Computed values

## near-interface Hf_Zn plus H in an a-Al2O3/a-InGaZn4O7 stack, 2.3 Å into the amorphous InGaZn4O7 from interface 1
TASK results
remark: one site in one model; a metastable level in HSE06; the glass itself may hold the carrier; the same calculation in HSE06 missed its lab check
+3/+2 trap level above the valence band edge of amorphous InGaZn4O7: 2.23 eV

## interstitial H near the interface of amorphous HfO2 on amorphous InGaZn4O7, 3.4 Å into the amorphous InGaZn4O7 from interface 1, bonded to 1 O at charge +1, bonded to 2 Zn at charge -1
HISS results
remark: one site in one model; a metastable level in HSE06; a charge may be bound only by the small cell; the same calculation in HSE06 missed its lab check
0/-1 trap level above the valence band edge of amorphous InGaZn4O7: 1.89 eV